Simulation summary

lanthanum nickel zinc oxide (La2NiZnO6) (space group #12)
functional: vdW-DF-cx
formation enthalpy: -2.64 eV atom⁻¹

AuP3O8 (space group #12)
functional: TPSS
formation enthalpy: -1.66 eV atom⁻¹

SnBi4S7 (space group Cm)
functional: LDA
remark: doubtful: it includes the strain energy of another functional's geometry
formation enthalpy: -0.51 eV atom⁻¹

ordered BiSbTe1.5S1.5 (space group #6)
functional: r²SCAN+rVV10
formation enthalpy: -0.26 eV atom⁻¹

hafnium tantalum germanide (Hf2TaGe2) (space group #127)
functional: optB88-vdW
remark: doubtful: it includes the strain energy of another functional's geometry
formation enthalpy: -0.56 eV atom⁻¹

Ca-Fe compound CaFe5 (space group #191)
functional: r²SCAN
formation enthalpy: 0.20 eV atom⁻¹

ruthenium platinum nickel germanide (RuPt3Ni4Ge4) (space group #156)
functional: PET-OMat-S (machine-learned potential)
remark: doubtful: it relaxed to a cell whose proportions differ from the given one's by over 8%
formation enthalpy: -0.21 eV atom⁻¹

U-Ni-Al compound UNi4Al (space group #216)
functional: rVV10
formation enthalpy: -0.37 eV atom⁻¹